Simulation summary

LiRaFeF6 (P312); r2SCAN+U; hull distance 26 meV per atom; ρ_calc 4.83 g cm⁻³; SOC-corrected formation energy -3.273 eV/atom
CdClF₂Tl (No. 99); r2SCAN+rVV10; incompressibility 50 GPa
Ag₂CaSr₄ (No. 11); r²SCAN; Sr-4d N(EF) per eV per Sr atom 0.88; Ca-3d N(EF) per eV per Ca atom 0.59; Ag-4d N(EF) per eV per Ag atom 0.033
Rb3BiPu2O9 (C2); r2SCAN+U; volume 17.0 Å3/atom
AlIn₃Mg₁₂ (No. 123); r²SCAN; formation enthalpy -0.08 eV/atom
Zr4Co3Ge (Pm); r²SCAN; electric field gradient (EFG) Vzz at germanium nuclei 6.09 ×10²¹ V/m²; asymmetry parameter η of the Ge EFG tensor 0.58; unsigned quadrupole coupling constant (QCC) of Ge 28.8 MHz; highest nuclear quadrupole resonance frequency of germanium 4.68 MHz
BaCuPdSi₂ (No. 119); r²SCAN; color coordinate L* 70; a* 15; b* (CIELAB color) 6; C*ab 16
WMoTe3Se (P3m1); r2SCAN+rVV10; Pugh's ratio B/G 1.32; longitudinal sound velocity 3.20 km/s; shear-wave speed cs 1.97 km/s; Debye-averaged speed of sound 2.17 km/s; Debye temperature (ΘD) 223 K; κ_min 0.47 W/(m K)
Pd₂RhTe₄ (No. 12); r²SCAN; formation enthalpy -0.37 eV/atom
Ag₂S₃SeSnSr (No. 1); r2SCAN+rVV10; E(VB) − E(VB−1) 1.92 eV
Ga₃LaPd (No. 119); r²SCAN; volume 19.7 Å3/atom
Cu₄Ti₃Zn (No. 123); r²SCAN (remark: metallic, and in good metals electrons carry most of the heat); Pugh's ratio B/G 2.79; longitudinal sound velocity 5.42 km/s; shear-wave speed cs 2.67 km/s; Debye-averaged speed of sound 2.99 km/s; Debye temperature (ΘD) 372 K; κ_min 1.0 W/(m K)
Ca5Pd6Ge6 (Im-3m); r²SCAN; ε′(633 nm) 8.4; imaginary part of the dielectric function at 633 nm 14
Co₂F₈FeNa (No. 65); r2SCAN+U; valence-band separation Ev1 − Ev2 within the VBM spin channel 0.00 eV
Ca2NiPt3Ge4 (P-4m2); r²SCAN; resistivity–mean free path product along the worst axis 69.5 ×10⁻¹⁶ Ω m²
BaIn₄Pd₄ (No. 87); r²SCAN; interband ε2 at 3 eV 12; interband ε2 at 5 eV 3.8
Ag₂AuMg₂ (No. 12); r²SCAN; stiffness matrix element C44 53.2 GPa; stiffness matrix element C55 28.1 GPa; stiffness matrix element C66 57.9 GPa; stiffness matrix element C15 18.3 GPa; stiffness matrix element C25 -6.3 GPa; stiffness matrix element C35 -10.5 GPa
Au₄MnZn₃ (No. 139); r²SCAN; volume 15.8 Å3/atom
Cl₆HgTl₂V (No. 87); r2SCAN+U+rVV10; effective mass of electrons 0.72 m₀
Mg₉SrZn₃ (No. 12); r²SCAN; color coordinate L* 92; a* 0.00; b* (CIELAB color) 0.00; C*ab 0.00
Co₅Ni₅Pt₂ (No. 12); r²SCAN; Co 3d orbital occupancy per atom 7.7; mean energy of the filled cobalt 3d states measured from the Fermi level -2.95 eV; Ni 3d orbital occupancy per atom 8.8; mean energy of the filled nickel 3d states measured from the Fermi level -2.24 eV; Pt 5d orbital occupancy per atom 9.0; mean energy of the filled platinum 5d states measured from the Fermi level -4.08 eV
IrNb₆Pt (No. 200); r²SCAN; interband ε2 at 3 eV 18; interband ε2 at 5 eV 12
Ba12IrAu6 (R-3); r²SCAN; Ba 5p orbital occupancy per atom 6.0; mean energy of the filled barium 5p states measured from the Fermi level -14.51 eV; Ir 5d orbital occupancy per atom 8.9; mean energy of the filled iridium 5d states measured from the Fermi level -2.23 eV; Au 5d orbital occupancy per atom 9.8; mean energy of the filled gold 5d states measured from the Fermi level -4.81 eV
HfS₃Sr (No. 26); r2SCAN shifted to the HSE06 gap; n∞ 2.70; optical dielectric constant 7.28; index of refraction at 589 nm 3.14; long-wavelength birefringence 0.025; optical birefringence at 589 nm 0.095; optical absorption edge at 1 μm⁻¹ (direct transitions only) 2.23 eV